{"formula": "magnesium gallium aluminum oxide (Mg2GaAl3O8)", "sg": "Cm, #8", "case": "neutral oxygen vacancy (site 2 of 8), 28-atom cell, from the pure elements", "xc": "r²SCAN+D3(BJ)", "remark": "doubtful: it includes the strain energy of another functional's geometry", "formation energy [eV]": 7.52}
{"formula": "PtTe2", "sg": "P-3m1", "case": "neutral H interstitial, 27-atom cell, Te-rich", "xc": "r²SCAN+rVV10", "remark": "doubtful: it includes the strain energy of another functional's geometry", "formation energy [eV]": 0.96}
{"formula": "Zn6S3SeTe2", "sg": "Pmm2, #25", "case": "neutral hydrogen in an interstitial position, 24-atom cell, from the pure elements", "xc": "PBEsol", "formation energy [eV]": 1.87}
{"formula": "scandium gallium aluminum oxide (Sc2GaAlO6)", "sg": "R3, #146", "case": "neutral oxygen vacancy (site 2 of 2), 40-atom cell, from the pure elements", "xc": "MACE-MPA-0 (machine-learned potential)", "formation energy [eV]": 5.68}